{"formula": "4H-silicon carbide", "case": "Fe at an interstitial site, 4H crystal, uncharged defect, spin 2S = 2", "xc": "DFT-HSE06", "remark": "from a small supercell, whose images affect the defect strongly", "distance from Fe to Si (the 3 nearest Si) [Å]": 2.23, "stretching force constant between Fe and Si (the 3 nearest Si) [eV/Å²]": 7.7, "distance from Fe to Si (the 4th nearest Si) [Å]": 2.29, "stretching force constant between Fe and Si (the 4th nearest Si) [eV/Å²]": 3.9, "distance from Fe to Si (the 5th to 6th nearest Si) [Å]": 2.30, "stretching force constant between Fe and Si (the 5th to 6th nearest Si) [eV/Å²]": 4.3}